Formula  Functional  net change in energy since the start [eV]
Si: the Si(001) surface with 1 C, 1 Si, 1 Sn and 2 H added, structure 5c55b4  Ours   (PBEsol)  -0.14